DFT results

crystal & symmetry & system & theory & result \\
\hline
Ca3Ga2Ge2 & Immm & - & MACE-MPA-0 (machine-learned potential) & min. optical phonon freq. at Γ (imag. as negative) 55.28 cm-1 \\
triclinic Ca2Hf2Ge2O9Cl & P1 & near configuration & HSE06 hybrid DFT & calculated widest DOS gap near the Fermi level EF 3.939 eV; calculated HOMO-LUMO energy gap ΔEHL 3.939 eV \\
Ba3Ga2Ge2 & Immm & Pb substituting for Ga, 1 in 10 & MACE-MPA-0 (machine-learned potential) & substitution energy 0.4 eV \\
InSbSnS & R3m & - & SevenNet-l3i5 (machine-learned potential) & V/N 33 Å3/atom \\
rhombohedral MgLaPt4Al2(11-20) & R-3m & film thickness 6.4 Å & r2SCAN+rVV10 & density of states N(E) averaged over approximately EF ± 0.2 eV 0.510 states/eV per atom \\
SrTe2 & I4/mcm & (100) surface, 13.8 Å film & mBEEF & calculated minimum direct band gap 1.554 eV \\
LiYI4 & P2/m & sheet, 1 layer & HSE06+D3 & CBM depth below vacuum 3.7 eV \\
B2 cobalt monoaluminide & - & - & r2SCAN+rVV10 & V/N 11 Å3/atom \\